First-principles data

PBEsol run on Cu2HgSnSe2S2 in No. 42 finished: formation energy per atom = -0.30 eV atom⁻¹
HSE06 run on manganese iron tantalum oxide (Mn2FeTaO6) in No. 146, neutral Mn vacancy (site 2 of 2), 40-atom host supercell, chemical potentials taken from the elemental phases (remark: doubtful: it includes the strain energy of another functional's geometry) finished: energy of formation = 3.66 eV